Simulation summary

Crystal, Symmetry, Case, Theory, Remark, Result
Cu3Au-type TiPt3, -, -1% uniaxial strain along [001], PET-OMAD-S (machine-learned potential), -, energy difference ΔE with respect to the unstrained lattice 1.091 meV atom⁻¹; uniaxial stress (tension positive) -2.356 GPa
ZnGaAsS, R3m, "+1.6% biaxial strain in the (0001) plane, other dimensions held", r²SCAN+D3(BJ)-ATM, -, energy difference ΔE with respect to the unstrained lattice 6.163 meV atom⁻¹; direction-averaged in-plane stress σip (positive for tension) 2.821 GPa
Ir3Si2, P-3m1, -1% biaxial strain in the (0001) plane, MACE-MPA-0 (machine-learned potential), -, energy difference ΔE with respect to the unstrained lattice 2.994 meV atom⁻¹; direction-averaged in-plane stress σip (positive for tension) -3.348 GPa
h-BN, -, +1% uniaxial strain along [1-100], rev-vdW-DF2, -, energy difference ΔE with respect to the unstrained lattice 2.234 meV atom⁻¹; uniaxial stress (tension positive) 8.227 GPa
HgAl2Po4, I-4, +1% biaxial strain in the (001) plane, GAM, -, energy difference ΔE with respect to the unstrained lattice 0.455 meV atom⁻¹; direction-averaged in-plane stress σip (positive for tension) 0.242 GPa
SrPd4O8, R-3m, +3% biaxial strain in the (0001) plane, GGA-PBEsol, -, energy difference ΔE with respect to the unstrained lattice 16.74 meV atom⁻¹; direction-averaged in-plane stress σip (positive for tension) 5.967 GPa
TiRuBr6, P-31m, -0.5% biaxial strain in the (0001) plane, r²SCAN+rVV10, -, energy difference ΔE with respect to the unstrained lattice 0.264 meV atom⁻¹; direction-averaged in-plane stress σip (positive for tension) -0.174 GPa
Fe3PtNi4, C2/m, "-4.5% biaxial strain in the (010) plane, other dimensions held", EAM (force field), -, energy difference ΔE with respect to the unstrained lattice 58.46 meV atom⁻¹; direction-averaged in-plane stress σip (positive for tension) -20.75 GPa
Ga2AlN3, P3m1, +2% biaxial strain in the (0001) plane, PET-OMat-S (machine-learned potential), -, energy difference ΔE with respect to the unstrained lattice 11.39 meV atom⁻¹; direction-averaged in-plane stress σip (positive for tension) 7.797 GPa
Sn2Ge2Si3, R3m, -1.6% biaxial strain in the (0001) plane, r²SCAN, -, energy difference ΔE with respect to the unstrained lattice 6.877 meV atom⁻¹; direction-averaged in-plane stress σip (positive for tension) -2.739 GPa
NaInO2, R-3m, -2.4% uniaxial strain along [1-100], MS-B86bl, -, energy difference ΔE with respect to the unstrained lattice 4.631 meV atom⁻¹; uniaxial stress (tension positive) -4.507 GPa
VPd3, P6_3/mmc, -0.75% biaxial strain in the (0001) plane, rVV10, -, energy difference ΔE with respect to the unstrained lattice 1.745 meV atom⁻¹; direction-averaged in-plane stress σip (positive for tension) -2.565 GPa
Hg4ZnSe4Te, Imm2, "+2% biaxial strain in the (001) plane, other dimensions held", r²SCAN, -, energy difference ΔE with respect to the unstrained lattice 7.231 meV atom⁻¹; direction-averaged in-plane stress σip (positive for tension) 1.927 GPa
Co2Pt3Ni2, I4mm, +2.4% uniaxial strain along [110], SevenNet-0 (machine-learned potential), -, energy difference ΔE with respect to the unstrained lattice 2.513 meV atom⁻¹; uniaxial stress (tension positive) 2.664 GPa
3R-AgGaO2, -, +0.75% biaxial strain in the (0001) plane, SevenNet-l3i5 (machine-learned potential), -, energy difference ΔE with respect to the unstrained lattice 1.070 meV atom⁻¹; direction-averaged in-plane stress σip (positive for tension) 1.794 GPa
LiCd2InSe4, I-42m, "+3% biaxial strain in the (001) plane, other dimensions held", PET-OMat-S (machine-learned potential), -, energy difference ΔE with respect to the unstrained lattice 11.46 meV atom⁻¹; direction-averaged in-plane stress σip (positive for tension) 2.022 GPa
In3Al2PSb4, Cm, +4.5% shear strain between [010] and [001], PET-OMat-S+D3(BJ) (machine-learned potential), -, energy difference ΔE with respect to the unstrained lattice 4.310 meV atom⁻¹; shear stress τ 0.984 GPa
ilmenite CdSnO3, R-3, +1% uniaxial strain along [11-20], r²SCAN, -, energy difference ΔE with respect to the unstrained lattice 0.729 meV atom⁻¹; uniaxial stress (tension positive) 1.798 GPa
TaTi, P4/nmm, -3% biaxial strain in the (100) plane, SevenNet-l3i5 (machine-learned potential), -, energy difference ΔE with respect to the unstrained lattice 6.423 meV atom⁻¹; direction-averaged in-plane stress σip (positive for tension) -1.754 GPa
FeCoPtNi, Pmmm, "+1% biaxial strain in the (001) plane, other dimensions held", PET-OMat-S (machine-learned potential), -, energy difference ΔE with respect to the unstrained lattice 3.226 meV atom⁻¹; direction-averaged in-plane stress σip (positive for tension) 4.063 GPa
ordered PbS0.5Se0.5, -, "2D slab, -1.6% biaxial strain in its plane", r²SCAN, -, energy difference ΔE with respect to the unstrained lattice 5.425 meV atom⁻¹; average in-plane stress (tensile positive) -1.186 N/m
PtCoO2 delafossite, -, +3.38% shear strain between [1-100] and [0001], MACE-MPA-0 (machine-learned potential), -, energy difference ΔE with respect to the unstrained lattice 2.045 meV atom⁻¹; shear stress τ 1.815 GPa
In3AlAs2Sb2, P-4m2, +3.6% uniaxial strain along [100], GGA-PBEsol, -, energy difference ΔE with respect to the unstrained lattice 6.922 meV atom⁻¹; uniaxial stress (tension positive) 2.225 GPa
Bi2Se, P-3m1, +0.75% shear strain between [11-20] and [1-100], r²SCAN+D3(BJ), "doubtful: the k-mesh, or the interpolation on it, may be too coarse", energy difference ΔE with respect to the unstrained lattice 0.157 meV atom⁻¹; shear stress τ 0.213 GPa